DFT results

Task: estimate the HSE06 + one-dimensional multiphonon theory result for a pair made of magnesium on the zinc site and the indium vacancy in InGaZnO$_{4}$ (space group P2/m) (cations ordered, In site, first shell of 6 O with mean distance 2.19 Å, m$_{tot}$ = 1 μB at q = 0 and 2 μB at q = -1, metastable (not lowest-energy) state at q = 0) (remark: the same atoms are lower as another defect; may be a broken-symmetry spin state; the pair isn't bound at some charges; depends on the cell's size; from an extrapolated curve; near or past the s-wave limit, so it only shows fast capture; such values missed their lab check badly, and real capture can be far faster).
Answer: hole capture cross section by direct multiphonon emission at 300 K for the defect in charge state -1 2.2e-13 cm², hole capture cross section by direct multiphonon emission at 150 K for the defect in charge state -1 4.5e-13 cm², hole capture cross section by direct multiphonon emission at 450 K for the defect in charge state -1 1.5e-13 cm², direct multiphonon hole capture coefficient at 300 K for the defect in charge state -1 1.8e-06 cm³/s and E$_{a}$(σ$_{p}$) near 300 K, q = -1 before capture -0.03 eV

Q: What does LC-ωPBE-D3(BJ)/SMD//B3LYP-D4 give for the aqueous cleavage of the Si-H bond of SiH(NH2)2-H (a cluster model of hydrogen-rich nitride or polysilazane) by water (3 additional explicit water molecules, pure water, associative mechanism) (remark: this method missed its lab check; in ωB97M-V/SMD it lies below a neighboring minimum, so is no barrier from that side)?
A: The TS2 free energy vs. free reactants (2 H transfers, 25 °C) is 42.0 kJ/mol.